Calculated properties

a-SiC:H with 42 at.% H (modeled as Si40C44H60), reaction Si-Si + NH3 → Si-NH2 + H-Si of one molecule with one Si-Si bond, mean over 3 typical bonds; r2SCAN+rVV10 (remark: this method missed its lab check on reaction energies; the glass is a bond-switching model; many such bonds gave no path; at some sites the attacked bond doesn't fully break); net reaction energy E_rxn (reference: molecule in vacuum and empty glass matrix, negative values favorable) 1.17 eV
amorphous InGaZnO4 cooled from the melt at 270 K/ps, O atom (bonded to 1 In and 2 Zn; to 1 In and 3 Zn without the defect; 3.55 Å from the defect) at an O vacancy holding two H (charge +2; as one H on metal and a hydroxyl; the missing O was bonded to 2 In, 1 Ga and 1 Zn; nearest metals Ga at 1.7 Å, Zn at 2.2 Å, In at 2.3 Å, In at 2.3 Å and In at 3.7 Å); HSE06 on r2SCAN geometries (remark: such values missed their lab check; a learned potential made the glass); ¹⁷O C_Q 4.58 MHz